Computed values

r²SCAN+rVV10 predicts that the reaction Si-CH3 + HF → Si-F + CH4 of one molecule with one Si-CH3 bond in p-OSG (SiCOH) with 2 CH3 per 3 Si (cell composition Si$_{27}$C$_{18}$O$_{45}$H$_{54}$) (at one 1.83 Å bond picked as typical, with the attacked Si bonded to 3 O and 1 C, and the leaving C to 3 H and 1 Si at angles of 110°, 110° and 112° to the bond, with the molecule beside it, before it reacts) (remark: the glass is a bond-switching model) has a partial charge of the attacked silicon from Bader analysis of 3.15 e, a net atomic charge of the leaving C from Bader analysis of -0.77 e, a Bader charge on the F atom of the molecule of -0.79 e and a Bader effective charge of the H atom that undergoes transfer of 0.75 e. r²SCAN+rVV10 gives the reaction Si-O + HF → Si-F + H-O of one molecule with one Si-O bond in Zn$_2$SiO$_4$ in non-crystalline form (at one 1.6 Å bond picked for a low transition state, with the attacked Si bonded to 4 O, and the leaving O to 1 Si and 1 Zn at an angle of 109° to the bond, at the transition state) (remark: a learned potential made the glass; other bonds change too; a higher saddle may lie on the way) a partial charge of the attacked silicon from Bader analysis of 3.22 e, a net atomic charge of the leaving O from Bader analysis of -1.46 e, a Bader charge on the F atom of the molecule of -0.80 e and a Bader effective charge of the H atom that undergoes transfer of 0.67 e. r²SCAN+rVV10 predicts that the reaction Si-O + NH3 → Si-NH2 + H-O of one molecule with one Si-O bond in SiO$_2$ in non-crystalline form (at one 1.63 Å bond picked for a low transition state, with the attacked Si bonded to 4 O, and the leaving O to 2 Si at an angle of 143° to the bond, in the product) (remark: a learned potential made the glass) has a partial charge of the attacked silicon from Bader analysis of 3.23 e, a net atomic charge of the leaving O from Bader analysis of -1.48 e, a Bader charge on the N atom of the molecule of -1.65 e and a Bader effective charge of the H atom that undergoes transfer of 0.64 e. r²SCAN+rVV10 predicts that the reaction Si-C + HF → Si-F + H-C of one molecule with one Si-C bond in hydrogenated amorphous SiC with 42 atomic percent hydrogen (simulated as Si$_{40}$C$_{44}$H$_{60}$) (at one 1.95 Å bond picked as typical, with the attacked Si bonded to 1 H and 3 C, and the leaving C to 4 Si at angles of 108°, 109° and 110° to the bond, before the molecule comes) (remark: the glass is a bond-switching model) has a partial charge of the attacked silicon from Bader analysis of 2.70 e and a net atomic charge of the leaving C from Bader analysis of -2.62 e. r²SCAN+rVV10 gives the reaction Si-O + HF → Si-F + H-O of one molecule with one Si-O bond in Si$_2$N$_2$O in non-crystalline form (at one 1.64 Å bond picked as typical, with the attacked Si bonded to 1 O and 3 N, and the leaving O to 2 Si at an angle of 114° to the bond, before the molecule comes) (remark: a learned potential made the glass) a partial charge of the attacked silicon from Bader analysis of 3.15 e and a net atomic charge of the leaving O from Bader analysis of -1.63 e. r²SCAN+rVV10 gives the reaction Si-C + NH3 → Si-NH2 + H-C of one molecule with one Si-C bond in non-crystalline silicon oxycarbide containing 9 atom % C but no H (simulation cell Si$_{42}$C$_{10}$O$_{64}$) (at one 1.89 Å bond picked as typical, with the attacked Si bonded to 3 O and 1 C, and the leaving C to 4 Si at angles of 107°, 114° and 117° to the bond, with the molecule beside it, before it reacts) (remark: the glass is a bond-switching model; other bonds change too) a partial charge of the attacked silicon from Bader analysis of 3.14 e, a net atomic charge of the leaving C from Bader analysis of -2.72 e, a Bader charge on the N atom of the molecule of -1.39 e and a Bader effective charge of the H atom that undergoes transfer of 0.50 e. r²SCAN+rVV10 predicts that the reaction Si-O + H2 → Si-H + H-O of one molecule with one Si-O bond in Si$_{36}$O$_{75}$H$_6$ model of amorphous SiO$_2$ with a 1:6 OH-to-Si ratio (at one 1.63 Å bond picked for a low product, with the attacked Si bonded to 4 O, and the leaving O to 2 Si at an angle of 125° to the bond, before the molecule comes) (remark: the glass is a bond-switching model) has a partial charge of the attacked silicon from Bader analysis of 3.26 e and a net atomic charge of the leaving O from Bader analysis of -1.64 e. r²SCAN+rVV10 gives the reaction Si-N + CH3OH → Si-OCH3 + H-N of one molecule with one Si-N bond in hydrogenated amorphous SiCN with 39 atomic percent hydrogen (simulated as Si$_{36}$N$_{22}$C$_{28}$H$_{54}$) (at one 1.79 Å bond picked for a low product, with the attacked Si bonded to 4 N, and the leaving N to 3 Si at angles of 112° and 127° to the bond, at the transition state) (remark: the glass is a bond-switching model) a partial charge of the attacked silicon from Bader analysis of 3.08 e, a net atomic charge of the leaving N from Bader analysis of -2.20 e, a Bader charge on the O atom of the molecule of -1.29 e and a Bader effective charge of the H atom that undergoes transfer of 0.57 e. r²SCAN+rVV10 predicts that the reaction Si-N + H2O → Si-OH + H-N of one molecule with one Si-N bond in amorphous SiBCN containing 8 atomic percent hydrogen (modeled as Si$_{28}$B$_{24}$N$_{54}$C$_8$H$_{10}$) (at one 1.81 Å bond picked for a low product, with the attacked Si bonded to 4 N, and the leaving N to 2 B and 1 Si at angles of 98° and 110° to the bond, before the molecule comes) (remark: the glass is a bond-switching model) has a partial charge of the attacked silicon from Bader analysis of 3.07 e and a net atomic charge of the leaving N from Bader analysis of -2.27 e. r²SCAN+rVV10 predicts that the reaction Si-O + H2 → Si-H + H-O of one molecule with one Si-O bond in amorphous SiOCN containing 11 atomic percent hydrogen (modeled as Si$_{40}$O$_{40}$N$_{18}$C$_{10}$H$_{14}$) (at one 1.67 Å bond picked for a low transition state, with the attacked Si bonded to 3 O and 1 C, and the leaving O to 2 Si at an angle of 158° to the bond, at the transition state) (remark: the glass is a bond-switching model; other bonds change too; the highest of 2 saddles) has a partial charge of the attacked silicon from Bader analysis of 3.05 e, a net atomic charge of the leaving O from Bader analysis of -1.52 e, a net Bader charge on the reacting molecule's attacking H of -0.69 e and a Bader effective charge of the H atom that undergoes transfer of 0.66 e. r²SCAN+rVV10 predicts that the reaction Si-CH3 + HF → Si-F + CH4 of one molecule with one Si-CH3 bond in methylated silica glass (SiCOH) with three Si atoms per methyl group (simulation cell Si$_{30}$C$_{10}$O$_{55}$H$_{30}$) (at one 1.83 Å bond picked for a low product, with the attacked Si bonded to 3 O and 1 C, and the leaving C to 3 H and 1 Si at angles of 110°, 111° and 112° to the bond, before the molecule comes) (remark: the glass is a bond-switching model) has a partial charge of the attacked silicon from Bader analysis of 3.15 e and a net atomic charge of the leaving C from Bader analysis of -0.73 e.